According to r2SCAN, Sc2GaP (space group Cmcm) has a largest Ga–ligand distance in the first coordination shell of 3.129 angstrom.
At the HSE06 level, InGaS2 (indium gallium sulfide) (space group P2_1/m, no. 11) ((010) in-plane biaxial strain of +0.8%) shows a largest Ga–ligand distance in the first coordination shell of 2.369 angstrom and a strain perpendicular to the (010) plane of -0.073 %.